Simulation summary

[DFT (r2SCAN)] Ca8Al2Ge in Immm: N(E_F) = 0.33 per eV per atom
[DFT (r2SCAN)] hexagonal Te2VZr6 in No. 189: N(E_F) = 0.45 per eV per atom
[DFT (r2SCAN)] Ni2AgAl3 in P4/mmm: N(E_F) = 0.30 per eV per atom
[DFT (r2SCAN)] monoclinic Ca2Cu2Ga3 in No. 12: N(E_F) = 0.36 per eV per atom
[DFT (r2SCAN)] trigonal BaGa2MgPd2 in No. 164: N(E_F) = 0.51 per eV per atom
[DFT (r2SCAN)] orthorhombic Al6FeRu5 in No. 71: N(E_F) = 0.29 per eV per atom
[r2SCAN+U] La2FeO5 in Pnma: N(E_F) = 0.091 per eV per atom
[DFT (r2SCAN)] tetragonal Hf4MnSb2 in No. 140: N(E_F) = 0.54 per eV per atom
[DFT (r2SCAN)] orthorhombic GeTi in No. 63: N(E_F) = 0.45 per eV per atom
[DFT (r2SCAN)] tetragonal AlLaY4 in No. 123: N(E_F) = 0.69 per eV per atom
[DFT (r2SCAN)] orthorhombic AlPd5Ti6 in No. 71: N(E_F) = 0.78 per eV per atom
[DFT (r2SCAN)] hexagonal B6NbTi2 in No. 191: N(E_F) = 0.22 per eV per atom